Formula & Symmetry & System & Method & Ionization potential [eV] \\
\hline
N2TeU2(101) & I4/mmm & 7.3 Å film & HSE06 & 3.1 \\
Ag2HgS3SeSi(010) & Cm & 3.9 Å film & r²SCAN & 5.8 \\